According to DFT (LDA), Rh2Co2NiPtAl6 (Imm2, no. 44) has a net magnetization of 0.07 Bohr magnetons per atom.
At the DFT-r2SCAN level, YInScAlN4 (Cm, no. 8) (remark: doubtful) shows a hole eff. mass (directional harmonic avg.) of 2.085 m0.
According to DFT (LDA), a (001)-oriented surface of NaCl-type SrS (11.8 Å thick film) has a mean NN distance of 2.925 Å, a film thickness (nucleus to nucleus) of 8.865 Å and a shortest interatomic distance d_min of 2.904 Å.
At the PET-OMAD-S (machine-learned potential) level, a (10-10)-oriented surface of AuCuSn2 (P-3m1, no. 164) (7.3 Å thick film) shows a surface energy per unit area of 0.75 J/m².
According to DFT-PBE, a (010)-oriented surface of MoAl2 (Cmmm, no. 65) (18.2 Å thick film) has a mean NN distance of 2.636 Å, a film thickness (nucleus to nucleus) of 16.57 Å and a shortest interatomic distance d_min of 2.542 Å.
According to DFT-PBEsol, a neutral B interstitial in B2 RuAl (Pm-3m) (32-atom cell) has a largest host-atom relaxation distance of 0.470 Å.
At the HSE06@PBE level, a (11-20) film of CdZnS2 (about 8 Å thick (on the ordered crystal's own axes)) shows a computed band gap of 3.21 eV.
At the DFT-PBE level, a neutral vacant indium site (VIn) in InBPAs (P3m1, no. 156) (supercell size: 36 atoms) shows a density of states within about 0.4 eV of the Fermi energy of 0.145 states/eV per atom.
At the DFT-HSE06 level, a 2D slab of HfSn4S10 (C2/m, no. 12) (1 layer thick) (remark: doubtful: the k-mesh, or the interpolation on it, may be too coarse) shows a computed lowest direct bandgap of 2.282 eV.
At the DFT-PBE level, a (110)-oriented surface of LiCuO (I4/mmm, no. 139) (18.1 Å thick film) shows a surface energy per unit area of 0.31 J/m².
At the PBE+D3(BJ) level, Cs4Hg2Te3S (Pm, no. 6) (remark: doubtful: it includes the strain energy of another functional's geometry) shows a mixing energy relative to Cs2HgS2 and Cs2HgTe2 in the Pbam structure of 8.724 meV atom⁻¹.
According to MEAM (force field), a (0001)-oriented surface of hcp Ir (P63/mmc, no. 194) (15.6 Å thick film) has a surface energy per unit area of 2.75 J/m².